DFT results

DD-PBE0 on HSE06 geometries run on 4H-silicon carbide [P6_3mc], Be-Sc pair (BeSi–ScSi), 4H polytype, charge -2, spin 1/2, on the hexagonal site of Si and the quasi-cubic site of Si, about Cs symmetry, nucleus: Sc with 5 C at 2.10 to 2.79 Å, part of the defect, 2.11 Å from the atom with the most spin finished: net spin on the atom (in its Voronoi cell) = 0.104 electrons
DD-PBE0 on HSE06 geometries run on HfO2 [Pca21], Mg on Hf's site next to Ti on Hf's site, charge -1, spin 1/2, about C1 symmetry, nucleus: Hf with 7 O at 2.02 to 2.25 Å, 2.25 Å from the atom with the most spin (remark: this charge is never the stable one; the electron may be partly the host's own) finished: net spin on the atom (in its Voronoi cell) = -0.009 electrons
r2SCAN on HSE06 geometries run on hexagonal La2O3 [P-3m1], Hf on La's site next to Zr on La's site, charge +1, spin 1/2, about Cs symmetry, nucleus: La with 7 O at 2.36 to 2.79 Å, 6.49 Å from the atom with the most spin, mean of 2 alike (remark: this charge is never the stable one) finished: net spin on the atom (in its Voronoi cell) = 0.004 electrons
DD-PBE0 on HSE06 geometries run on zincblende gallium(III) phosphide [F-43m], Sn on the P site (SnP), charge +1, spin 1, about C3v symmetry, nucleus: Ga with 3 P at 2.35 Å and 1 Sn at 2.53 Å, 2.53 Å from the atom with the most spin (remark: the ground state is unsure) finished: net spin on the atom (in its Voronoi cell) = 0.001 electrons
DD-PBE0 on HSE06 geometries run on monoclinic ZrO2 [P21/c], Cl on O's site next to Sr on Zr's site, charge -2, spin 1/2, on the O site with 3 Zr at a mean 2.09 Å, about C1 symmetry, nucleus: Zr with 7 O at 2.05 to 2.27 Å, 5.57 Å from the atom with the most spin finished: net spin on the atom (in its Voronoi cell) = 0.004 electrons
HSE06 run on HfZrO4 [Pc], F on O's site next to F on O's site, polar orthorhombic phase, Hf and Zr in alternate (001) planes, charge -1, spin 1/2, on the O site with 1 Hf and 2 Zr at a mean 2.11 Å and the O site with 1 Hf and 2 Zr at a mean 2.11 Å, about C1 symmetry, nucleus: F with 1 Hf at 2.11 Å and 2 Zr at 2.14 to 2.32 Å, part of the defect, 2.32 Å from the atom with the most spin (remark: this charge is never the stable one) finished: net spin on the atom (in its Voronoi cell) = 0.046 electrons, net p spin on the atom (in its PAW sphere) = 0.005 electrons
HSE06 run on low quartz (silicon dioxide), Ga-Li pair (Ga_Si–Li_i), charge +1, spin 1/2, about C1 symmetry, nucleus: Si with 4 O at 1.60 to 1.64 Å, 3.8 Å from the atom with the most spin (remark: HSE06, which gave the structure, may spread the hole too far) finished: net spin on the atom (in its Voronoi cell) = 0.000 electrons, net p spin on the atom (in its PAW sphere) = -0.001 electrons, net d spin on the atom (in its PAW sphere) = 0.001 electrons
DD-PBE0 on HSE06 geometries run on zincblende Si0.5Ge0.5, Au on the Si site (AuSi), an ordered alloy, charge +1, spin 1, about C1 symmetry, nucleus: Ge with 3 Si at 2.39 to 2.40 Å and 1 Au at 2.50 Å, 2.5 Å from the atom with the most spin (remark: the ground state is unsure) finished: net spin on the atom (in its Voronoi cell) = 0.225 electrons
HSE06 run on wurtzite AlN [P63mc], Mo on Al's site, charge 0, spin 1/2, about Cs symmetry, nucleus: Mo with 5 N at 1.98 to 2.63 Å, part of the defect and with the most spin (remark: the ground state is unsure) finished: net spin on the atom (in its Voronoi cell) = 0.793 electrons, net s spin on the atom (in its PAW sphere) = 0.003 electrons, net p spin on the atom (in its PAW sphere) = -0.003 electrons, net d spin on the atom (in its PAW sphere) = 0.689 electrons
PBEsol on HSE06 geometries run on ZrSiO4 [I41/amd], F on O's site next to a vacancy of Zr, charge 0, spin 1/2, about C1 symmetry, nucleus: F with 1 Si at 1.62 Å and 1 Zr at 2.48 Å, part of the defect, 3.17 Å from the atom with the most spin (remark: this charge is never the stable one) finished: net spin on the atom (in its Voronoi cell) = 0.000 electrons
DD-PBE0 on HSE06 geometries run on wurtzite GaN [P63mc], Fe on Ga's site next to In on Ga's site, charge 0, spin 5/2, about Cs symmetry, nucleus: Fe with 4 N at 1.95 to 1.98 Å, part of the defect and with the most spin finished: net spin on the atom (in its Voronoi cell) = 4.061 electrons
r2SCAN on HSE06 geometries run on diamond cubic silicon, Ga-Ni pair (Ga_Si–Ni_i), charge 0, spin 1/2, about Cs symmetry, nucleus: Si with 4 Si at 2.34 to 2.46 Å and 1 Ni at 2.36 Å, 2.36 Å from the atom with the most spin, mean of 2 alike finished: net spin on the atom (in its Voronoi cell) = 0.004 electrons